DFT results

rVV10 run on C₁₃H₁₇I₂N₅O₂Pt in P1̄, triclinic finished: lowest optical-branch frequency at the BZ center (negative for an imaginary mode) = 20.82 cm-1
SevenNet-l3i5 (machine-learned potential) run on MgSc2Zr in P4/mmm (remark: doubtful: it relaxed to a cell whose proportions differ from the given one's by over 8%) finished: lowest optical-branch frequency at the BZ center (negative for an imaginary mode) = 88.18 cm-1
PET-OMat-S (machine-learned potential) run on AgMnZnAsTe₄ in I4̄, tetragonal finished: lowest optical-branch frequency at the BZ center (negative for an imaginary mode) = 41.93 cm-1
MACE-MPA-0 (machine-learned potential) run on Sr2ScNbO6 in I4/m finished: lowest optical-branch frequency at the BZ center (negative for an imaginary mode) = -63.65 cm-1
MACE-MPA-0 (machine-learned potential) run on CsLuCl2Br2 in R3m finished: lowest optical-branch frequency at the BZ center (negative for an imaginary mode) = 26.99 cm-1
PET-OMat-S (machine-learned potential) run on Li2Lu2Pd2SnSi in R3m finished: lowest optical-branch frequency at the BZ center (negative for an imaginary mode) = 61.32 cm-1
rev-vdW-DF2 run on H₅AsCl₂ in Imm2, orthorhombic finished: lowest optical-branch frequency at the BZ center (negative for an imaginary mode) = 33.93 cm-1
PET-OMAD-S (machine-learned potential) run on AgNbWO₆ in P4̄2₁m, tetragonal finished: lowest optical-branch frequency at the BZ center (negative for an imaginary mode) = -32.99 cm-1
rev-vdW-DF2 run on CH₃Cl in P2₁/c, monoclinic, at 4 GPa finished: lowest optical-branch frequency at the BZ center (negative for an imaginary mode) = 64.66 cm-1
DFT-PBEsol run on Zr₂FeSi₃ in P6₃/mmc, hexagonal finished: lowest optical-branch frequency at the BZ center (negative for an imaginary mode) = 136.6 cm-1
PET-OMAD-S (machine-learned potential) run on Mg₂Pt₄B in Cmmm, orthorhombic finished: lowest optical-branch frequency at the BZ center (negative for an imaginary mode) = -33.06 cm-1
r2SCAN+D3(BJ) run on AsCl3 in R-3, at 1.5 GPa finished: lowest optical-branch frequency at the BZ center (negative for an imaginary mode) = 61.72 cm-1